Relaxed structures from a DFT study of Re on Hf's site in HfZrO4 (P-1)

They can include metastable forms and reference structures, such as a clean host or a free molecule. Learned potentials proposed many of the starting structures, and made any amorphous part.

A periodic cell (Hf11O48ReZr12, charge -3), relaxed in DD-RSH-CAM with forces of up to 0.24 eV/Å left:
72
Lattice="-6.0065 5.1987 -5.2178 -6.0416 -5.2094 -5.2139 -3.3502 0.0228 10.493" pbc="T T T"
O -8.565 -0.863 -7.092
Zr -10.247 0.295 -6.733
Hf -7.326 2.869 -6.292
O -9.02 1.733 -5.951
O -10.946 -1.228 -5.326
O -6.529 -3.941 -5.135
O -6.234 1.255 -5.08
O -11.325 1.332 -4.99
O -8.13 -1.657 -4.486
O -8.078 3.551 -4.433
Hf -9.804 -2.794 -4.144
Hf -9.75 2.408 -4.066
Zr -6.881 -0.28 -3.663
Zr -12.049 -0.191 -3.637
O -8.536 0.941 -3.326
O -10.484 -1.324 -2.743
O -5.321 3.854 -2.72
O -5.428 -1.303 -2.63
O -5.789 1.364 -2.469
O -10.832 1.356 -2.427
O -5.974 -4.011 -2.248
O -12.859 -1.048 -1.91
O -7.709 4.249 -1.858
O -7.752 -0.988 -1.846
O -2.537 -0.874 -1.811
Zr -4.25 0.204 -1.52
Zr -9.325 0.251 -1.461
Zr -14.421 0.363 -1.319
Hf -6.46 -2.392 -1.06
Hf -6.44 2.869 -1.086
O -3.077 1.767 -0.823
O -8.177 -3.538 -0.671
O -8.069 1.678 -0.715
O -12.691 1.085 -0.544
O -10.09 -1.26 -0.128
O -4.905 -1.25 -0.08
O -10.32 1.291 0.225
O -5.341 1.297 0.155
O -7.242 3.627 0.731
O -12.381 -1.702 0.808
O -7.273 -1.619 0.771
Hf -8.957 -2.796 1.149
Hf -8.885 2.44 1.151
Zr -6.02 -0.209 1.545
Zr -11.279 -0.13 1.51
Zr -0.827 -0.138 1.552
O -12.947 0.944 1.897
O -7.672 0.99 1.909
O -2.595 0.957 1.869
O -7.64 -4.122 2.014
O -9.61 -1.279 2.489
O -4.467 -1.302 2.493
O -9.607 3.884 2.526
O -10.074 -3.824 2.723
O -10.024 1.39 2.815
O -4.902 1.362 2.768
O -6.793 -0.897 3.385
Zr -3.341 0.227 3.728
Zr -8.489 0.254 3.732
Hf -10.679 -2.363 4.142
Hf -5.583 2.831 4.141
Hf -5.666 -2.4 4.23
O -7.26 1.676 4.516
O -4.002 -1.266 5.11
O -9.119 -1.241 5.121
O -9.097 3.949 5.176
O -4.465 1.27 5.378
Re -7.983 -2.951 5.741
O -6.281 -1.757 6.068
Hf -8.035 2.396 6.367
Zr -5.147 -0.239 6.775
O -6.855 0.887 7.09

A periodic cell (Hf11O48ReZr12, charge -1), relaxed in DD-RSH-CAM:
72
Lattice="-6.0065 5.1987 -5.2178 -6.0416 -5.2094 -5.2139 -3.3502 0.0228 10.493" pbc="T T T"
O -8.576 -0.896 -7.041
Zr -10.243 0.261 -6.761
Hf -7.368 -2.398 -6.297
Hf -7.353 2.822 -6.293
O -9.047 1.717 -5.964
O -10.962 -1.259 -5.335
O -6.358 -3.931 -5.143
O -11.373 1.289 -5.074
O -6.244 1.266 -5.079
O -8.157 -1.692 -4.446
O -8.1 3.51 -4.419
Hf -9.841 -2.81 -4.126
Hf -9.792 2.388 -4.095
Zr -6.897 -0.279 -3.685
Zr -12.068 -0.211 -3.674
O -8.609 0.902 -3.352
O -10.511 -1.337 -2.72
O -5.346 -1.308 -2.667
O -5.351 3.872 -2.736
O -5.851 -3.846 -2.511
O -5.805 1.356 -2.463
O -10.936 1.345 -2.436
O -12.817 -0.898 -1.796
O -7.697 -0.936 -1.827
O -2.525 -0.877 -1.809
O -7.664 4.311 -1.816
Zr -14.514 0.242 -1.455
Zr -9.361 0.226 -1.491
Zr -4.249 0.212 -1.505
Hf -6.467 -2.382 -1.069
Hf -6.465 2.838 -1.076
O -3.063 1.73 -0.784
O -8.177 -3.51 -0.735
O -8.165 1.705 -0.738
O -10.058 -1.269 -0.104
O -4.918 -1.263 -0.079
O -10.483 1.281 0.176
O -5.369 1.277 0.153
O -12.369 -1.712 0.827
O -7.252 -1.68 0.794
O -7.237 3.526 0.801
Hf -8.959 -2.802 1.123
Hf -8.925 2.392 1.135
Zr -0.877 -0.17 1.515
Zr -11.217 -0.189 1.577
Zr -6.04 -0.221 1.556
O -2.614 0.917 1.848
O -7.733 -4.257 1.899
O -12.858 0.906 1.899
O -7.725 0.919 1.881
O -9.61 -1.329 2.536
O -4.477 -1.337 2.524
O -9.589 3.873 2.529
O -10.063 -3.843 2.766
O -10.035 1.364 2.799
O -4.92 1.351 2.769
O -6.799 -0.912 3.429
Zr -3.347 0.232 3.725
Zr -8.488 0.231 3.759
Hf -5.614 -2.387 4.212
Hf -5.582 2.831 4.166
O -7.282 1.714 4.492
O -7.314 -3.516 4.556
O -4.052 -1.267 5.134
O -9.169 -1.238 5.157
O -9.133 3.955 5.151
O -4.465 1.278 5.376
O -6.381 -1.701 6.071
Re -8.114 -2.795 6.32
Hf -8.041 2.405 6.37
Zr -5.179 -0.225 6.782
O -6.852 0.919 7.105
